Calculated properties

The reaction O-[C3H9Si]* + Ta(NMe2)5 → O-Ta(NMe2)4* + [C3H9Si]NMe2 (Ta(NMe2)5 = pentakis(dimethylamido)tantalum) at a full inhibitor layer of (dimethylamino)trimethylsilane (bound by SiMe3(NMe2) + H* → SiC3H9* + C2H7N; 2.8 per nm²) on amorphous SiO2 with 4.1 OH per nm² (1.45 nm² cell, gas at 10 Pa) was studied in transition-state theory on rev-vdW-DF2//r²SCAN+rVV10 (remark: not checked against measurements; from a constrained structure, not a true saddle; one patch of a glass that a learned potential made; the final products' energy is unknown; the slab has a lower form; with estimated vibrations), where its base-10 logarithm of the per-site net rate in s⁻¹ at 150 °C, assuming no competing reactions equals -40.4, its base-10 logarithm of the per-site net rate in s⁻¹ at 250 °C, assuming no competing reactions equals -33.3 and its base-10 logarithm of the per-site net rate in s⁻¹ at 350 °C, assuming no competing reactions equals -28.4.